Simulation summary

* an O vacancy with added H and F near the interface of amorphous HfO2 on amorphous InGa3Zn2O8, 0.7 Å into the amorphous InGa3Zn2O8 from interface 1: r2SCAN (remark: one site in one model; shallow levels aren't counted) q for E_VBM ≤ E_F ≤ E_CBM in a-InGa3Zn2O8 2 e
* a-SiO2 (4.1 OH/nm²), HfCl4 adsorbed on a full inhibitor layer of butanoic acid (bound by nPrCOOH + OH* → C4H7O2* + H2O; 3.4 per nm²), 1.45 nm² supercell: transition-state theory on rev-vdW-DF2//r2SCAN+rVV10 (remark: not checked against measurements; one patch of a glass that a learned potential made; the slab has a lower form; with estimated vibrations) Arrhenius desorption activation energy of the intact molecule at 250 °C 1.37 eV, log10 of the first-order rate constant for molecular desorption in s⁻¹ at 150 °C 1.6, log10 of the first-order rate constant for molecular desorption in s⁻¹ at 250 °C 4.8, log10 of the first-order rate constant for molecular desorption in s⁻¹ at 350 °C 6.9
* Sn5 cluster adsorbed on clean MgO(100), prior to any reaction with the substrate: PBEsol (remark: the same calculation in r2SCAN+rVV10 missed its lab check; the flat form isn't level) energy of the heaped or upright form less the flat-lying form -0.26 eV
* monoclinic zirconia, substitutional rhodium impurity at the zirconium site, overall spin moment 2 μB when the defect charge is +1, 1 μB when it is 0: HISS (remark: this method missed its lab check) E(1+/0) - E_VBM 1.22 eV, E_CBM - E(1+/0) 4.92 eV
* interstitial H near the HfO2/Si(001) interface, 3.7 Å into the Si from interface 1, the upper (001) face of Si against HfO2, bonded to 2 Si at charge +1, bonded to 1 Si at charge -1, Fermi level at the VBM of Si, against H2 molecules: HSE06 (remark: one site in one model; not checked against measurements) formation energy, charge state +1 0.75 eV, formation energy, charge state 0 1.57 eV
* low-density amorphous InGaZnO4 (4.75 g/cm³), O atom (bonded to 1 In, 1 Ga and 1 Zn at 1.81 to 2.09 Å), defect-free, melt-quenched sample 2: r2SCAN with semicore states (remark: such values missed their lab check; a learned potential made the glass) ¹⁷O quadrupole coupling constant (C_Q) 5.60 MHz
* adsorbed CH4 on Ni–Si-terminated NiSi(010) (lattice constants ordered b < a < c): rev-vdW-DF2 C–H bond length in the adsorbate 1.10 Å
* MoH* → Mo* + H* on Mo(110): optB88-vdW//rev-vdW-DF2 (remark: this method puts whole depositions too far uphill) Δ_rE for separately adsorbed species -0.18 eV
* wurtzite Al0.67Sc0.33N with La on 8.33% of the cation sites, (0001) film at +1% biaxial strain, one quasi-random Al28Sc16La4N48 cell, uniform polarization reversal through the layered hexagonal structure: r2SCAN+rVV10 average displacement of the anions with respect to the cations 0.999 Å, Z* of an anion averaged over its travel -3.03 e
* a-Al2O3 (7.2 OH/nm²), Mo(CO)6 adsorbed on a full inhibitor layer of butyl(dimethylamino)dimethylsilane (bound by SiMe2(nBu)(NMe2) + H* → SiC6H15* + C2H7N; 2.7 per nm²), less one molecule per cell,, 1.11 nm² supercell: r2SCAN+rVV10 (remark: not checked against measurements; one patch of a glass that a learned potential made; the reference layer relaxed to a lower form; the slab has a lower form) molecular adsorption energy, E(surface + molecule) − E(surface) − E(molecule) -0.47 eV
* polar orthorhombic HfO2 (space group 29) with cation-site Y at 18.8% and compensating O vacancies on 4.69% of the O sublattice, cell and ions relaxed to zero stress, single Hf26Y6O61 SQS cell, single-domain state, 1 along the long axis, 3 along P measured from the fluorite phase: PBEsol (remark: not checked against measurements; the polar phase is strongly distorted) C11 329 GPa, C22 389 GPa, C33 390 GPa, C23 131 GPa, C13 111 GPa, C12 119 GPa
* a-HfO2 (6.7 OH/nm²), RuO4 adsorbed, 1.19 nm² supercell: transition-state theory on r2SCAN+rVV10 (remark: not checked against measurements; a structure isn't fully relaxed; one patch of a glass that a learned potential made) Arrhenius desorption activation energy of the intact molecule at 250 °C 0.80 eV, log10 A (s⁻¹), molecular desorption, 250 °C 15.8, log10 of the first-order rate constant for molecular desorption in s⁻¹ at 150 °C 6.2, log10 of the first-order rate constant for molecular desorption in s⁻¹ at 250 °C 8.1, log10 of the first-order rate constant for molecular desorption in s⁻¹ at 350 °C 9.3, log10 of the first-order rate constant for molecular desorption in s⁻¹ at 450 °C 10.2
* HfO2 (Pca2₁) doped with Zr at 25% of the cation sublattice, unstressed, one Hf24Zr8O64 SQS, uniform polarization inversion, polar → tetragonal → reversed polar: PBEsol (remark: not checked against measurements) switching barrier E_b 69.1 meV per formula unit, ΔE(reversed − initial), same dopant site occupancy -0.1 meV per formula unit, spontaneous polarization P_s (half the switched charge along c) 54.4 μC cm⁻²
* CaRh2Ge2 (space group I4/mmm), r2SCAN-relaxed structure: r2SCAN+SOC + Boltzmann transport with a constant mean free path (remark: the same calculation in r2SCAN missed its lab check; the mean Hall coefficient's sign depends on the scattering that is assumed) normal Hall coefficient at 295 K (low field along a, negative for n-type conduction) 2.56 ×10⁻¹⁰ m³/C, R_H (ordinary, B → 0, B ∥ c, T = 295 K, negative if electron-like) -5.45 ×10⁻¹⁰ m³/C, ordinary R_H at 295 K (low-field limit, directional average, negative if electron-like) -0.109 ×10⁻¹⁰ m³/C
* the reaction AlCpI* → Al(Cp)* + I* on Al-terminated Al3Ti(110): rev-vdW-DF2 (remark: this method missed its lab check; only an estimate, as no saddle converged) activation barrier relative to the adsorbed reactant 0.29 eV
* zinc blende gallium arsenide, hydrogen at an interstitial site, ground-state structure at each charge state q: HSE06 hydrostatic strain-induced shift in formation energy for charge state q = +1 at ΔV/V = -1.5%, with E_F at the valence band maximum 90 meV, hydrostatic strain-induced shift in formation energy for charge state q = +1 at ΔV/V = +1.5%, with E_F at the valence band maximum -86 meV, ΔE_f at -2% biaxial strain in the (001) plane, lowest-energy defect orientation, q = +1, E_F = E_VBM 205 meV, ΔE_f at +2% biaxial strain in the (001) plane, lowest-energy defect orientation, q = +1, E_F = E_VBM -4 meV, formation energy at -1% strain under [110] uniaxial stress relative to the unstrained crystal, charge state +1, energetically most favourable orientation, Fermi level at the valence band maximum 79 meV, formation energy at +1% strain under [110] uniaxial stress relative to the unstrained crystal, charge state +1, energetically most favourable orientation, Fermi level at the valence band maximum -15 meV
* amorphous mixed oxide of indium, gallium and zinc in the atomic proportions 5:1:3, Zn atom (bonded to 5 O; 3.98 Å from the defect) at an O vacancy holding two H (charge +2; as one H on metal and a hydroxyl; the missing O was bonded to 3 In and 1 Zn; nearest metals In at 2.0 Å, In at 2.5 Å, In at 2.6 Å, Zn at 2.6 Å and In at 3.6 Å): r2SCAN (remark: such values missed their lab check; a learned potential made the glass) zinc-67 quadrupolar coupling C_Q 13.4 MHz, quadrupole asymmetry parameter η 0.41
* bare W(110), reaction Mo(MeCp)(CO)2(NO) → Mo(MeCp)(CO)(NO)* + CO* (Mo(MeCp)(CO)2(NO) = dicarbonyl(methylcyclopentadienyl)(nitrosyl)molybdenum) at a full inhibitor layer of acetic acid (bound by AcOH → C2H3O2* + ½ H2; 7.4 per nm²), less one molecule per cell,, 1.48 nm² cell: r2SCAN+rVV10 (remark: other bonds change too; the inhibitors move aside, over an unknown barrier) TS bond length of the reacting Mo–C pair 4.07 Å, TS bond length of the reacting C–W pair 2.27 Å
* C2H6 on a free-standing graphene monolayer, molecularly adsorbed at 0.77 per nm²: r2SCAN+rVV10 q_ads (Bader, net) 0.00 e, Φ(with adsorbate) − Φ(without adsorbate) 0.00 eV
* NbC (niobium carbide) (space group Fm-3m), mode I cleavage on (110), both surfaces Nb–C terminated, initial interplanar distance 1.58 Å at the cleavage plane: r2SCAN (remark: not checked against measurements; r2SCAN probably overstates the clean faces' magnetism) unrelaxed work of separation (both surfaces combined) 7.35 J/m², theoretical cohesive strength for rigid-block separation 48.3 GPa, displacement jump at peak traction 0.6 Å, unrelaxed cleavage energy per broken bond 1.63 eV
* wurtzite GaN with Ca on 33.3% of the cation sites and Ta on 16.7% of the cation sites, stress-free, one quasi-random Ga24Ca16Ta8N48 cell: HSE06 (remark: not checked against measurements) ε_11^S (static, ⊥ c) 11.97, static dielectric constant parallel to c at constant strain, ε_∥^S 16.42
* an adlayer of PF3 on Si-terminated NiSi2(111), 1.15 nm² cell: r2SCAN+rVV10//rev-vdW-DF2 (remark: not checked against measurements) mean adsorption energy per adsorbate at 1.7 per nm² (negative values mean binding) -0.29 eV, mean adsorption energy per adsorbate at 2.6 per nm² (negative values mean binding) -0.32 eV
* the gas-phase silylation MoH2Cp2 + SiH4 → MoH(SiH3)Cp2 + H2: transition-state theory with Eckart tunneling on PBE0-D3(BJ)//ωB97X-D3(BJ) (remark: not checked against measurements) log10 k_HPL at 100 °C (k in cm³/molecule/s) -38.7, log10 k_HPL at 200 °C (k in cm³/molecule/s) -33.5, log10 k_HPL at 300 °C (k in cm³/molecule/s) -30.0, log10 k_HPL at 400 °C (k in cm³/molecule/s) -27.6
* Si–N bond cleavage by aqueous HF2⁻ in the silicon nitride cluster model Si(NH2)F2-NHSiH3, associative pathway, 3 additional explicit waters, etchant concentration 1 mol/L: ωB97M-V/C-PCM//B3LYP-D4 (remark: this method missed its lab check; ωB97M-V's Si-N barriers are far below those from measured etch rates) effective activation Gibbs energy at 25 °C (maximum rise above the lowest preceding minimum, reactants included) 37.9 kJ/mol, log10(k_Eyring/s⁻¹) per bond at 25 °C with 1 mol/L etchant 6.1
* polar orthorhombic HfO2 (space group 29) with cation-site Sr at 3.12% and compensating O vacancies on 1.56% of the O sublattice, (111) film, +3% biaxial strain, one Hf31SrO63 SQS: HSE06 on r2SCAN+rVV10 geometries (remark: not checked against measurements) calculated electronic band gap (counting any defect levels) 5.34 eV
* amorphous mixed oxide of indium, gallium and zinc in the atomic proportions 3:1:2, In atom (bonded to 5 O; 2.76 Å from the defect) at an O vacancy holding one H (charge -1; as H on metal; the missing O was bonded to 3 In and 1 Zn; nearest metals Zn at 1.7 Å, In at 2.1 Å, In at 2.4 Å, In at 2.5 Å and In at 3.5 Å): r2SCAN (remark: such values missed their lab check, which had only other elements; a learned potential made the glass; it may ionize in a larger cell; metals trap two of the electrons, and in HSE06 such forms are almost never as stable as charge +1) ¹¹⁵In C_Q -236 MHz, quadrupole asymmetry parameter η 0.20
* aqueous hydrolysis of the silicon–nitrogen bond by H2O in silicon nitride modeled as the Si(NH2)3-NH2 cluster, neat H₂O, associative path, 3 added explicit H₂O: ωB97M-V/SMD//B3LYP-D4 (remark: this method missed its lab check) reactant complex (RC) electronic energy relative to infinitely separated reactants -37.9 kJ/mol, electronic energy of transition state 1 (silicon–oxygen bond formation) referenced to the infinitely separated reactants 27.3 kJ/mol, first-intermediate (adduct) electronic energy relative to the free reactants -65.4 kJ/mol, electronic energy of the second intermediate (adduct) relative to the isolated reactants -70.0 kJ/mol, electronic energy of TS2 (Si-N bond cleavage) relative to the separated reactants -50.2 kJ/mol, E_elec(PC) rel. to isolated reactants -113.8 kJ/mol
* rock-salt AlN doped with 33.3 at.% In (cation basis), unstressed, disorder represented by a single Al32In16N48 quasirandom cell: LDA (remark: not checked against measurements) a-axis length 4.253 Å
* wurtzite beryllium oxide (space group P63mc), substitutional arsenic impurity at the oxygen site, charge state -1: r2SCAN As–Be interatomic distance (3 closest Be neighbours) 1.96 Å, force constant k of the As–Be stretch (3 nearest Be atoms) 15.0 eV/Å², distance between As and its 4th closest Be neighbour 1.98 Å, k_stretch(As–Be) for the 4th nearest Be 13.4 eV/Å²
* wurtzite GaN (space group P63mc), Ge on Ga's site next to interstitial H, in its lowest form at each charge: r2SCAN (remark: not checked against measurements) lowest eigenvalue of the elastic dipole tensor in charge state 0 (positive for lattice expansion) 0.0 eV, middle principal value of the elastic dipole tensor P_ij at q = 0 (positive = expands the crystal) 2.6 eV, largest principal value of the elastic dipole tensor in charge state 0 (positive for lattice expansion) 5.1 eV
* HF adsorbed on β-Si3N4(0001) with 6.0 Si-H and 6.0 NH per nm², coverage 0.67 per nm², intact: r2SCAN+rVV10 q_ads (Bader, net) -0.10 e, adsorption-induced change in vacuum level, ΔE_vac 0.30 eV
* TaF3(NH2)⁺ formation from gas-phase TaF4(NH2) (e⁻ + TaF4(NH2) → TaF3(NH2)⁺ + F + 2e⁻): PBE0-D3(BJ)//ωB97X-D3(BJ) (remark: not checked against measurements) minimum energy thermochemically required for the reaction at 0 K 12.85 eV